HSE06 run on Nb9Cr3S16 (P-3m1) finished: theoretical band-gap energy = 0.00 eV